Pb₄CdS₅ (R-3m) by hybrid DFT (HSE06) -> lattice parameter a 4.143 Å, cell parameter along the c axis 50.79 Å, density 7.268 g/cm3, average nearest-neighbor distance 2.913 Å
Rb2AuI3Br2 (P-1) by DFT (r2SCAN) (remark: doubtful) -> directionally averaged hole effective mass (harmonic mean) 0.167 m_e
Sc₄RuCo₃ (P4/mmm) by SevenNet-l3i5 (machine-learned potential) (remark: without LO-TO splitting) -> maximum zone-center phonon frequency (no LO-TO splitting) 282 cm-1
ZrSn₂Se₆ (P-31c), keeping the ZrSn₂S₆ lattice by r2SCAN+D3(BJ) -> average nearest-neighbor distance 2.665 Å, ⟨d⟩ from the Se site to its 3 NNs 2.668 Å
TaNb₄TiC₃ (Cm) by DFT-PBEsol -> volume 14 Å³/atom
NbSnSi6C4Ge4 (Amm2) by OFR2 (remark: doubtful: it includes the strain energy of another functional's geometry) -> heat of formation 0.3 eV atom⁻¹
MgLaNO (Pca2₁) by mBJ (remark: doubtful) -> electron effective mass 1.48 m_e
Ru₃Ir₃Co (Cm), 120-degree spiral spin configuration by DFT (r2SCAN) -> magnetic moment 0.0 Bohr magnetons per atom
Mo₂AuSe₄ (Fd-3m) by r2SCAN+rVV10 (remark: not the ground state) -> heat of formation -0.3 eV atom⁻¹
TaWNb₂Si₄Sb₄ (I4mm) by PET-OMat-S (machine-learned potential) (remark: without LO-TO splitting) -> maximum zone-center phonon frequency (no LO-TO splitting) 386 cm-1
InAlAs₂ (P3m1) by hybrid DFT (HSE06) -> volume 26 Å³/atom
LaCoGe (P4/nmm), FM ordering by hybrid DFT (HSE06) (remark: doubtful: it includes the strain energy of another functional's geometry) -> heat of formation -0.6 eV atom⁻¹